DFT results

We ran PBEsol on the (010) surface of PtPdSi2 (platinum palladium silicide) (P2_1/m) (5.4 Å film) and found that its DOS within ~0.2 eV of EF is 0.426 states/eV per atom.